Calculated properties

| formula | system | theory | remark | result |
|---|---|---|---|---|
| vacancy-compensated La-doped Pca2₁ ZrO2, La on 6.25% of cation sites and vacancies on 1.56% of O sites | uniform cation-plane-crossing switching path through Pbcm (oxygen crosses), (111) film, ε_biax = +1%, one quasirandom Zr30La2O63 cell | HSE06 on r²SCAN+rVV10 geometries | not checked against measurements | ferroelectric switching energy barrier 156.6 meV per formula unit |
| InGaZnO4 in a low-density amorphous state at 4.75 g/cm³ | O atom (neighbours Ga at 1.77 Å (which has 4 O), Ga at 1.79 Å (4 O); 2.46 Å from the defect) at an O vacancy (charge 0; the missing O was bonded to 1 In, 2 Ga and 1 Zn; nearest metals Ga at 1.6 Å, In at 2.1 Å, Ga at 2.2 Å, Zn at 2.5 Å and Ga at 2.9 Å), broadening = 1 eV, energy calibrated to expt. ZnO peak | r²SCAN with half a core hole | such values missed their lab check; a learned potential made the glass | oxygen K-edge XAS onset (0.25 Mb cross-section threshold) 531.30 eV; center of gravity of the O K-edge absorption from 528 to 548 eV 538.81 eV; E_peak (O K-edge XAS, peak 1 of 3) 535.4 eV; energy of the 2nd of 3 peaks in the O K-edge XANES 539.2 eV; E_peak (O K-edge absorption, peak 3 of 3) 543.0 eV |
| aqueous [Hf(C2H4NO2)(C2H5NO2)(OH)(H2O)3]²⁺ | pentagonal bipyramidal, singlet, ligand bound by 1 amine N and 2 carboxyl O, protonated at amine N; ligand, in any protonation state: glycinate | B3LYP-D4/C-PCM with 12 explicit outer waters | - | mean Hf–O_carboxyl distance 2.175 Å; average bond distance between Hf and the amine N of the ligand 2.351 Å; average Hf–OH bond length 1.949 Å; ⟨r(Hf–OH2)⟩ 2.249 Å; H-bond count with outer waters (solute as donor) 9; number of H-bonds accepted by the solute from the outer waters 5 |
| the reaction Al(CH3CH(CH2)CH3)2(Cp)* → Al(CH3CH(CH2)CH3)(Cp)* + CH3CH(CH2)CH3* on Al/Cu-terminated η2-CuAl(001) (axes b < c < a) | - | optB88-vdW//rev-vdW-DF2 | this method puts whole depositions too far uphill; an adsorbate's ring lies on the surface, and has nearly left its metal | reaction energy E_rxn, non-interacting separate adsorbates -0.11 eV |
| bare, unpassivated (10-10) GaN | surface N atom (bonded to Ga, and to C of the adsorbate; 1.9 Å above the adsorbate-free surface's top heavy atom) beside reacted W(CO)6 (split into C6O5W (on Ga and N) and O (on Ga)), surface coverage 1.01 nm⁻² | r²SCAN ΔSCF on r²SCAN+rVV10 geometries | its lab check passed, but had no case like this; other products may be lower | N 1s core-level binding energy (CLBE, from the surface's pre-adsorption vacuum level, aligned to one measured peak) 403.16 eV; nitrogen 1s core-electron binding energy shift (ΔCEBE) from the same level in the substrate 1.37 eV; N 1s BE shift from the substrate line (initial-state part only) 0.64 eV; N 1s final-state shift vs. the substrate line 0.73 eV |
| bixbyite Y2O3 exposing an adsorbate-free (111) plane | C atom (in C5H7O2; bonded to 3 H and C; one of 2 alike) of reacted acetylacetone (enol) (split into C5H7O2 (on Y) and H (on O)), surface coverage 0.52 nm⁻² | PBEsol ΔSCF on r²SCAN+rVV10 geometries | its lab check passed, but had no case like this; other products may be lower | C 1s core-level binding energy (CLBE, from the surface's pre-adsorption vacuum level, aligned to one measured peak) 290.32 eV |
| 4-atom magnesium cluster on the bare (001) face of β-Mo2N | most stable 3D or vertical isomer | DFT-PBEsol | the heaped form may be barely stable, or a saddle | shortest Mg-Mg internuclear distance in the cluster 3.04 Å; nearest-neighbor distance to a surface N atom 2.10 Å; cluster net charge from Bader analysis 2.83 e; net Hirshfeld spin moment of the cluster 0.0 μ_B; metal–support adhesion energy of the whole cluster, with the free cluster held in its adsorbed shape (positive if bound) 5.66 eV |
| SiO2 on 4H-SiC(1-100) | C atom (bonded to 1 O at 1.52 Å and 3 Si at 1.89 to 1.93 Å; 2.1 Å from the defect's centre; 0.3 Å into the 4H-SiC from the interface) at interstitial H (charge +1; 1.3 Å into the amorphous SiO2 from the interface) in a stack | HSE06 ΔSCF | atoms' shifts narrowly missed their lab check; one small model of the interface | C 1s BE shift (reference: mean peak position inside defect-free 4H-SiC) 2.82 eV |
| m-Hf0.5Zr0.5O2 (-111) slab in vacuum (P21/c, 6 cation layers) | Hf and Zr in alternate planes, with 2 H2O taken up on each face, doped with 1 Sr for Hf and 1 O vacancy per 44 Å² cell, dopants in the middle layers | r²SCAN on r²SCAN+rVV10 geometries | not checked against measurements | ΔE_sol (host + rock-salt SrO → doped host + monoclinic HfO2) 1.604 eV per Sr |
| e + Si2Br6 → Br + SiBr3SiBr2+ + 2e (dissociative ionization, gas phase) | parent molecule: hexabromodisilane | CCSD(T)//ωB97X-D3(BJ) | not checked against measurements | thermochemical reaction threshold ΔE(0 K) 11.12 eV |
| SiO2 on a Si(110) substrate | Si dangling bond (backed by three Si, a centre of the Pb family) near the interface, 0.8 Å into the Si from interface 2, total charge 0, reaction: Si• + H2 → Si-H + H | HISS | one path at one site in one model; the same calculation in HSE06 missed its lab check | E(separated products) − E(separated reactants) 1.15 eV |
| amorphous In-Ga oxide (In:Ga = 2:1) | O atom (bonded to 3 Ga; 3.45 Å from the defect) at an O vacancy (charge +2; the missing O was bonded to 3 Ga; nearest metals Ga at 2.2 Å, Ga at 2.5 Å, Ga at 2.6 Å, Ga at 2.8 Å and Ga at 3.1 Å) | DFT-r2SCAN | such values missed their lab check; a learned potential made the glass; the structure isn't a minimum in HSE06 | C_Q(¹⁷O) 6.67 MHz; asymmetry parameter of the nuclear quadrupole interaction 0.01 |